r2SCAN predicts that AsZr3 [#82] has an enthalpy of formation of -0.8 eV per atom.